Simulation summary

When GeRh3Y2 (P6_3/mmc, No. 194) is calculated with DFT-r2SCAN, the unscreened Drude ħω_p is 3.28 eV, the minimum Drude plasma frequency over polarization directions is 2.50 eV, the lowest-energy plasmon is 12.22 eV, the opaque-surface solar absorptance α_sol is 41 %, the visible light transmittance of a 10 nm film is 17 % and the spectral extent of optical hyperbolicity is 0.00 eV. We ran DFT-r2SCAN on La2Ag4Zn5 (Fmmm) and found that its unscreened Drude ħω_p is 3.82 eV, its minimum Drude plasma frequency over polarization directions is 3.30 eV, its lowest-energy plasmon is 11.34 eV, its localized surface plasmon resonance quality factor −ε_1/ε_2 at 633 nm is 0.37, its opaque-surface solar absorptance α_sol is 37 % and its visible light transmittance of a 10 nm film is 28 %. We ran DFT-r2SCAN on B4CrTa (P6/mmm, No. 191) and found that its unscreened Drude ħω_p is 3.70 eV, its minimum Drude plasma frequency over polarization directions is 3.28 eV, its lowest-energy plasmon is 23.96 eV, its localized surface plasmon resonance quality factor −ε_1/ε_2 at 633 nm is 0.22, its opaque-surface solar absorptance α_sol is 40 % and its visible light transmittance of a 10 nm film is 23 %. We ran DFT-r2SCAN on Ga6RhTi5 (Immm, No. 71) and found that its unscreened Drude ħω_p is 3.01 eV, its minimum Drude plasma frequency over polarization directions is 2.76 eV, its lowest-energy plasmon is 16.24 eV, its localized surface plasmon resonance quality factor −ε_1/ε_2 at 633 nm is 0.05, its opaque-surface solar absorptance α_sol is 43 % and its visible light transmittance of a 10 nm film is 25 %.